Crystal  Space group  Theory  Total magnetic moment per atom [Bohr magnetons per atom]
CdZnSiTe4  I-4, tetragonal  DFT (r2SCAN)  0.00
magnesium manganese oxide Mg2MnO3  I4/mmm, tetragonal  DFT (r2SCAN)  0.00
gadolinium iridium boride GdIr4B  P6/mmm, hexagonal  DFT (r2SCAN)  1.16
MnH2F3(HF2)  C2, monoclinic  r²SCAN+U+rVV10  0.00
double perovskite Sr2YSbO6  -  r²SCANh  0.00
K2CN2  C2/m, monoclinic  DFT (PBEsol)  0.00
K2(HF)4F2·H2O  C2, monoclinic  r²SCAN+rVV10  0.00
Si5H6Cl8  Cm, monoclinic  r²SCAN+D4  0.00
lanthanum yttrium telluride LaYTe3  Cmcm, orthorhombic  BEEF-vdW  0.00
ordered Cs0.5K0.5CdF3  R32, rhombohedral  r²SCAN+rVV10  0.00
calcium tin phosphide Ca2Sn2P3  R-3m, rhombohedral  DFT (r2SCAN)  0.00
K2Be(CO3)2  C2/c, monoclinic  r²SCAN+rVV10  0.00